First-principles data

PBE0-D3(BJ)//ωB97X-D3(BJ) gives the gas-phase dissociative electron attachment e⁻ + GeCp2 → GeCp + Cp⁻ (remark: not checked against measurements) a minimum energy thermochemically required for the reaction at 0 K of 1.01 eV.
ωB97M-V//ωB97X-D3(BJ) gives the gas-phase dissociative electron attachment e⁻ + Rh(hfac)(CO) → Rh(hfac)⁻ + CO (hfac: hexafluoroacetylacetonato) (remark: not checked against measurements; spin-contaminated) a minimum energy thermochemically required for the reaction at 0 K of 0.34 eV.
PBE0-D3(BJ)//ωB97X-D3(BJ) gives the dissociative attachment process e + HCOF → F + HCO⁻ in the gas phase (remark: not checked against measurements) a minimum energy thermochemically required for the reaction at 0 K of 4.88 eV.
PBE0-D3(BJ)//ωB97X-D3(BJ) predicts that the gas-phase dissociative ionization e⁻ + GeHMeCl2 → GeHMeCl⁺ + Cl + 2 e⁻ (remark: not checked against measurements) has a minimum energy thermochemically required for the reaction at 0 K of 11.56 eV.
r2SCAN-D4//ωB97X-D3(BJ) gives the gas-phase dissociative ionization e⁻ + SnMe2(NMe2) → SnMe(NMe2) + CH3⁺ + 2 e⁻ (remark: not checked against measurements) a minimum energy thermochemically required for the reaction at 0 K of 11.32 eV.
r2SCAN-D4//ωB97X-D3(BJ) gives the gas-phase dissociative ionization e⁻ + TeMe(vinyl) → TeMe⁺ + C2H3 + 2 e⁻ (remark: not checked against measurements) a minimum energy thermochemically required for the reaction at 0 K of 10.79 eV.
CCSD(T)//ωB97X-D3(BJ) gives the dissociative attachment process e + SiCl2(C2H4) → Cl + SiCl(C2H4)⁻ in the gas phase (remark: not checked against measurements) a minimum energy thermochemically required for the reaction at 0 K of 2.25 eV.
ωB97M-V//ωB97X-D3(BJ) gives the gas-phase dissociative ionization e⁻ + Nb(NtBu)F3 → NbF3 + NtBu⁺ (rearranged) + 2 e⁻ (remark: not checked against measurements; a ground state's spin is unsure) a minimum energy thermochemically required for the reaction at 0 K of 11.51 eV.